DFT results

Q: What does PBEsol give for O-deficient, Ca-doped monoclinic Hf0.5Zr0.5O2 (P21/c), 3.12% of cation sites holding Ca and 1.56% of O sites empty for charge neutrality (εxx = εyy = +1% referred to the polar phase's (001) plane, this phase's own lowest-energy orientation, one SQS realization, Zr16Hf15CaO63) (remark: not checked against measurements)?
A: The relative energy with respect to the ferroelectric Pca2_1 film is -47.8 meV per formula unit.

Q: What does HSE06 on r2SCAN+rVV10 geometries give for Pca2₁ Hf0.5Zr0.5O2 with 6.25% Gd on cation sites, compensated by vacancies on 1.56% of O sites (εxx = εyy = -2% referred to the polar phase's (111) plane, this phase's own lowest-energy orientation, one SQS realization, Hf15Zr15Gd2O63) (remark: not checked against measurements)?
A: The relative energy with respect to the ferroelectric Pca2_1 film is -0.6 meV per formula unit.